ordered Mg0.5Zn0.5O (Pmc21), magnesium-site chromium (Cr_Mg), an ordered alloy
functional: DD-RSH-CAM
remark: a further charge may be stable; this method missed its lab check
highest stable charge state: 2 e
lowest thermodynamically stable charge state: 0.00 e

gas-phase dissociative electron attachment e⁻ + SnMe2(OMe)2 → SnMe(OMe)2 + CH3⁻
functional: CCSD(T)//ωB97X-D3(BJ)
remark: not checked against measurements
thermochemical onset at 0 K: 2.90 eV

aqueous Si-N bond scission in Si(OH)2F-NHSiH3 (a cluster representing silicon nitride) by H3PO4 in the presence of H3O⁺, 3 further explicit waters, etchant at 1 mol/L, its parts already together, associative path
functional: B3LYP-D4/C-PCM
remark: this method missed its lab check; ωB97M-V's Si-N barriers are far below those from measured etch rates
Gibbs free energy rise ΔG (25 °C, between the two barrier-defining points of ωB97M-V): 23.7 kJ mol⁻¹

4H-SiC (P63mc), B on C's site next to Si on C's site, 4H polytype, charge +1, on the C site with 4 Si at 1.89 Å, atom: C with 4 Si at 1.89 to 1.91 Å, 3.3 Å from the defect
functional: r2SCAN ΔSCF
remark: such values missed their lab check
C 1s core-level shift relative to the same site in the perfect crystal: 0.50 eV
C 1s core-level binding energy shift relative to the average over C sites in the perfect crystal: 0.53 eV
C 1s BE shift due to initial-state effects, relative to the same lattice site in the pristine bulk: 0.66 eV
final-state contribution to the C 1s core-level shift relative to the same site in the perfect crystal: -0.16 eV

the transition state of the gas-phase oxidative addition Ir(hfac)(CO) + H2O → IrH(hfac)(OH)(CO), singlet path; hfac: hexafluoroacetylacetonate
functional: ωB97X-D3(BJ)
O-H distance (breaking bond): 1.43 Å
Mayer bond order for the O-H bond being cleaved: 0.31
Ir-O distance (forming bond): 2.04 Å
MBO of the forming Ir–O bond: 0.72
Ir-H distance (forming bond): 1.60 Å
MBO of the forming Ir–H bond: 0.73

amorphous SiO2 with 1.4 free OH per nm², etch step (*O)SiF3 + HF(g) + H2O(g) → *OH + H2O(g) + SiF4(g) (HF breaking the last Si-O back bond, with H2O as the proton's relay; once the site has reacted with 2 HF), at the Si that starts bonded to F at 1.56, F at 1.57, F at 1.58 and O at 1.59 Å, whose 1.59 Å bond breaks, 1.45 nm² cell
functional: rev-vdW-DF2//r2SCAN+rVV10
remark: r2SCAN+rVV10 missed its lab check on barriers; one patch of a glass that a learned potential made; one site of one small amorphous model; the surface is metastable, as it has a lower form
barrier height ΔE‡ above the adsorbed pre-reaction complex: 0.47 eV
transition-state energy relative to the separated reactants: -0.76 eV
backward activation energy Ea,b (adsorbed products as reference): 0.32 eV
overall activation energy (maximum energy rise from any state to any later state, desorption included): 1.21 eV

first-order saddle point on the gas-phase protolysis pathway from Ta(CH3O)2(CH3)Cl2 + CH3OH to Ta(CH3O)3Cl2 + CH4, singlet path
functional: ωB97X-D3(BJ)
modulus of the imaginary frequency ω‡: 1342 cm^-1
d(Ta–H) of the additional bond between the reactants: 2.06 Å
Mayer bond order of the additional Ta–H bond between the two reactants: 0.14
Hirshfeld partial charge summed over the first reactant's atoms: 0.00 e

an O vacancy with added 2 H near the interface of amorphous Al2O3 on amorphous SiO2, 0.5 Å into the amorphous SiO2 from interface 1
functional: r²SCAN
remark: one site in one model; not checked against measurements
dissociation energy into 2 separate interstitial H atoms 4.3 Å into amorphous SiO2 (positive if bound), Fermi level at midgap in amorphous Al2O3: 1.40 eV
BE (positive if bound) vs. 2 separate interstitial H 4.3 Å into a-SiO2, EF set at the a-Al2O3 CBM: 1.32 eV